A P dopant on a N site complexed with a Mn dopant on a Ga site (P_{N}–Mn_{Ga}) in GaN (charge 0, spin 2, about C3v symmetry, nucleus: Mn with 3 N at 1.99 Å and 1 P at 2.24 Å, part of the defect and with the most spin) was studied in DD-PBE0 on HSE06 geometries (remark: transition-metal guests' couplings missed their lab check; the orbital term is left out, and may be large), where its isotropic ⁵⁵Mn hyperfine coupling a equals -84.3 MHz and its axial ⁵⁵Mn hyperfine coupling b (A∥ = a + 2b) equals -27.1 MHz. Mn on Si's site in zinc-blende SiGe [F-43m] (an ordered alloy, charge 0, spin 3/2, about C3v symmetry, nucleus: Mn with 4 Ge at 2.45 to 2.51 Å, part of the defect and with the most spin) was studied in DD-PBE0 on HSE06 geometries (remark: transition-metal guests' couplings missed their lab check; may be spin-contaminated; sensitive to the k-mesh; the orbital term is left out, and may be large), where its isotropic ⁵⁵Mn hyperfine coupling a equals -42.1 MHz and its axial ⁵⁵Mn hyperfine coupling b (A∥ = a + 2b) equals 12.8 MHz. Within r2SCAN on HSE06 geometries, a Mn dopant on a Hf site (Mn_{Hf}) in ordered Hf₀.₅Zr₀.₅O₂ [Pc, no. 7] (polar orthorhombic phase, Hf and Zr in alternate (001) planes, charge 0, spin 3/2, about C1 symmetry, nucleus: Mn with 6 O at 1.85 to 2.06 Å, part of the defect and with the most spin) (remark: transition-metal guests' couplings missed their lab check; the orbital term is left out, and may be large) is found to have an isotropic ⁵⁵Mn hyperfine coupling a of -109 MHz and an axial ⁵⁵Mn hyperfine coupling b (A∥ = a + 2b) of 5.67 MHz. Within DFT-HSE06, substitutional Mn (Mn_{Ge}) in Ge (at the measured lattice, charge -1, spin 2, about Cs symmetry, nucleus: Mn with 4 Ge at 2.46 to 2.50 Å, part of the defect and with the most spin) (remark: transition-metal guests' couplings missed their lab check; the orbital term is left out, and may be large) is found to have an isotropic ⁵⁵Mn hyperfine coupling a of -51.1 MHz and an axial ⁵⁵Mn hyperfine coupling b (A∥ = a + 2b) of -8.68 MHz. A Mn dopant on a Zn site (Mn_{Zn}) in ZnO (charge 0, spin 5/2, about C3v symmetry, nucleus: Mn with 4 O at 2.03 to 2.04 Å, part of the defect and with the most spin) was studied in r2SCAN on HSE06 geometries (remark: transition-metal guests' couplings missed their lab check; the orbital term is left out, and may be large), where its isotropic ⁵⁵Mn hyperfine coupling a equals -107 MHz and its axial ⁵⁵Mn hyperfine coupling b (A∥ = a + 2b) equals 0.01 MHz.